[transition-state theory on optB88-vdW//r2SCAN+rVV10] amorphous SiO2 with 4.1 OH per nm², reaction O-[C3H9Si]* + Hf(NO3)4 → O-Hf(NO3)3* + [C3H9Si]NO3 at a full inhibitor layer of (dimethylamino)trimethylsilane (bound by SiMe3(NMe2) + H* → SiC3H9* + C2H7N; 2.8 per nm²), less one molecule per cell,, 1.45 nm² cell, gas at 10 Pa (remark: not checked against measurements; one patch of a glass that a learned potential made; the slab has a lower form; with estimated vibrations): log10 of the rate constant of the reaction from the adsorbed state in s⁻¹ (250 °C) = -6.1
[transition-state theory on rev-vdW-DF2//r2SCAN+rVV10] a-Al₂O₃ (7.2 OH/nm²), reaction [C4H10N]* + MoO2Cl2 → Cl* + [C4H10N]MoO2Cl* at a full inhibitor layer of butylamine (bound by BuNH2 + OH* → C4H10N* + H2O; 3.6 per nm²), less one molecule per cell,, 1.11 nm² cell, gas at 10 Pa (remark: not checked against measurements; an unconfirmed saddle; one patch of a glass that a learned potential made; other bonds change too; the slab has a lower form; with estimated vibrations): log10 of the rate constant of the reaction from the adsorbed state in s⁻¹ (400 °C) = 3.8
[transition-state theory on optB88-vdW//r2SCAN+rVV10] amorphous Si3N4 with 4.3 F and 4.3 NH per nm², reaction F* + RuO4 → RuO4F* (bound by one of its O in the place of that F), 1.16 nm² cell, gas at 10 Pa (remark: r2SCAN+rVV10 missed its lab check on sticking probabilities; a higher saddle may lie on the way; its edge-sharing tetrahedra may be unusually reactive; one patch of a glass that a learned potential made; the slab has a lower form; with estimated vibrations): log10 of the rate constant of the reaction from the adsorbed state in s⁻¹ (250 °C) = -2.8
[transition-state theory on HSE06-D3(BJ)//r2SCAN+rVV10] hydroxylated m-ZrO₂(1̄11) with 4.5 bridging OH/nm², reaction Ru(tmm)(CO)3 → Ru(tmm)(CO)2* + CO (Ru(tmm)(CO)3 = tricarbonyl(trimethylenemethane)ruthenium) at a full inhibitor layer of butanethiol (bound by BuSH + OH* → C4H9S* + H2O; 3.0 per nm²), 1.33 nm² cell, gas at 10 Pa (remark: not checked against measurements; an unconfirmed saddle; with estimated vibrations): log10 of the rate constant of the reaction from the adsorbed state in s⁻¹ (250 °C) = -6.3
[transition-state theory on optB88-vdW//r2SCAN+rVV10] bare tungsten(110), reaction Mo(CO)6 → Mo(CO)5* + CO* at a full inhibitor layer of octylphosphonic acid (bound by OctPO3H2 → PC8H18O3* + ½ H2; 5.4 per nm²), 1.48 nm² cell, gas at 10 Pa (remark: not checked against measurements; from a constrained structure, not a true saddle; the inhibitors move aside, over an unknown barrier; with estimated vibrations): log10 of the rate constant of the reaction from the adsorbed state in s⁻¹ (250 °C) = -81.7
[transition-state theory on optB88-vdW//r2SCAN+rVV10] bare Co(0001), reaction Ru(tmm)(CO)3 → Ru(tmm)(CO)2* + CO* (Ru(tmm)(CO)3 = tricarbonyl(trimethylenemethane)ruthenium) at a full inhibitor layer of acetic acid (bound by AcOH → C2H3O2* + ½ H2; 6.8 per nm²), less one molecule per cell,, 1.47 nm² cell, gas at 10 Pa (remark: not checked against measurements; from a constrained structure, not a true saddle; the inhibitors move aside, over an unknown barrier; the top may be a constrained point on the way into the layer; with estimated vibrations): log10 of the rate constant of the reaction from the adsorbed state in s⁻¹ (250 °C) = -10.5
[transition-state theory on optB88-vdW//r2SCAN+rVV10] a-Ta₂O₅ (4.7 OH/nm²), reaction O-[C4H12NSi]* + MoO2Cl2 → O-MoO2Cl* + [C4H12NSi]Cl at a full inhibitor layer of bis(dimethylamino)dimethylsilane (bound by SiMe2(NMe2)2 + H* → SiC4H12N* + C2H7N; 3.1 per nm²), less one molecule per cell,, 1.27 nm² cell, gas at 10 Pa (remark: not checked against measurements; one patch of a glass that a learned potential made; the slab has a lower form; with estimated vibrations): log10 of the rate constant of the reaction from the adsorbed state in s⁻¹ (400 °C) = 1.0
[transition-state theory on ωB97M-V//r2SCAN+rVV10] amorphous WO₃ with an OH density of 4.1 nm⁻², as a model of native W oxide, reaction butanal → butanal* (bound by its C and its O), 1.46 nm² cell, gas at 10 Pa (remark: r2SCAN+rVV10 missed its lab check on sticking probabilities; a higher saddle may lie on the way; an unconfirmed saddle; from a constrained structure, not a true saddle; one patch of a glass that a learned potential made; with estimated vibrations): log10 of the rate constant of the reaction from the adsorbed state in s⁻¹ (250 °C) = 0.6
[transition-state theory on rev-vdW-DF2//r2SCAN+rVV10] bare molybdenum(110), reaction CF3C2H4SH → C3H4F3S* + H* (by C-H scission), 1.12 nm² cell, gas at 10 Pa (remark: this method missed its lab check on sticking probabilities; with estimated vibrations): log10 of the rate constant of the reaction from the adsorbed state in s⁻¹ (250 °C) = 7.1
[transition-state theory on optB88-vdW//r2SCAN+rVV10] a-HfO₂ (6.7 OH/nm²), reaction O-[C5H13O2Si]* + Hf(NMe2)4 → O-Hf(NMe2)3* + [C5H13O2Si]NMe2* (Hf(NMe2)4 = tetrakis(dimethylamido)hafnium) at a full inhibitor layer of trimethoxy(propyl)silane (bound by Si(nPr)(OMe)3 + H* → SiC5H13O2* + CH4O; 2.5 per nm²), 1.19 nm² cell, gas at 10 Pa (remark: not checked against measurements; from a constrained structure, not a true saddle; one patch of a glass that a learned potential made; with estimated vibrations): log10 of the rate constant of the reaction from the adsorbed state in s⁻¹ (250 °C) = -26.2
[transition-state theory on rev-vdW-DF2//r2SCAN+rVV10] TiN(111) with θ(O) = 1 at the next N sites and θ(H) = 1/3 on top of the O, reaction RuCp2 → C10H9Ru* + H* (by C-H scission; RuCp2 = bis(cyclopentadienyl)ruthenium), 0.93 nm² cell, gas at 10 Pa (remark: this method missed its lab check on sticking probabilities; a structure isn't fully relaxed; with estimated vibrations): log10 of the rate constant of the reaction from the adsorbed state in s⁻¹ (250 °C) = -18.8
[transition-state theory on optB88-vdW//r2SCAN+rVV10] Cu₂O(100) with 5.6 bridging OH/nm² (model of native copper oxide), reaction C6H11* + H2O → C6H12O + H* at a full inhibitor layer of 3-hexyne (bound by hexyne + H* → C6H11*; 2.8 per nm²), 1.43 nm² cell, gas at 10 Pa (remark: r2SCAN+rVV10 missed its lab check on layers' densities and losses; a higher saddle may lie on the way; with estimated vibrations): log10 of the rate constant of the reaction from the adsorbed state in s⁻¹ (250 °C) = -7.5
[transition-state theory on optB88-vdW//r2SCAN+rVV10] bare ruthenium(0001), reaction Ru(tmm)(CO)3 → Ru(tmm)(CO)2* + CO* (Ru(tmm)(CO)3 = tricarbonyl(trimethylenemethane)ruthenium) at a full inhibitor layer of ethanethiol (bound by EtSH → C2H5S* + ½ H2; 6.3 per nm²), 1.57 nm² cell, gas at 10 Pa (remark: not checked against measurements; a higher saddle may lie on the way; a spectator ligand has slipped on or left its metal; an unconfirmed saddle; the inhibitors move aside, over an unknown barrier; with estimated vibrations): log10 of the rate constant of the reaction from the adsorbed state in s⁻¹ (250 °C) = -13.8
[transition-state theory on optB88-vdW//r2SCAN+rVV10] bare copper(111), reaction Mo(NtBu)2(NMe2)2 → Mo(NtBu)(NMe2)2* + NtBu* (Mo(NtBu)2(NMe2)2 = bis(tert-butylimido)bis(dimethylamido)molybdenum), 1.48 nm² cell, gas at 10 Pa (remark: r2SCAN+rVV10 missed its lab check on sticking probabilities; with estimated vibrations): log10 of the rate constant of the reaction from the adsorbed state in s⁻¹ (250 °C) = 2.9
[transition-state theory on HSE06-D3(BJ)//r2SCAN+rVV10] Si(100) (2×1) reconstructed surface with every dimer atom capped by one H, reaction Si-H* + MoOF4 → Si-(MoOF4·H)*, 1.18 nm² cell, gas at 10 Pa (remark: r2SCAN+rVV10 missed its lab check on sticking probabilities; an electron probably moves on adsorption; its electronic state is in doubt; with estimated vibrations): log10 of the rate constant of the reaction from the adsorbed state in s⁻¹ (250 °C) = 0.9